Simulation summary

formula & system & method & instantaneous restoring force experienced by the SiO moiety at time 69.55 fs [eV/Å] & instantaneous restoring force experienced by the SiO moiety at time 80.13 fs [eV/Å] & instantaneous restoring force experienced by the SiO moiety at time 92.13 fs [eV/Å] & instantaneous restoring force experienced by the SiO moiety at time 104.11 fs [eV/Å] & instantaneous restoring force experienced by the SiO moiety at time 115.8 fs [eV/Å] & instantaneous restoring force experienced by the SiO moiety at time 127.72 fs [eV/Å] \\
\hline
2×1 reconstructed Si$_{0.5}$Ge$_{0.5}$(100) surface, each dimer atom bearing one H, with O added at a density of 3.3 per square nanometre & recoil ejection of SiO from the surface, 14.81 eV outward normal kick, whole SiO moiety with shared ligands, anchored by 3 Si-Ge and 1 O-Si bonds, Si 3.54 Å below the highest atom, 1.22 nm² cell, 0 K, 1 trajectory & r²SCAN molecular dynamics & 0.18 & -0.20 & -0.23 & 0.50 & 0.10 & 0.01 \\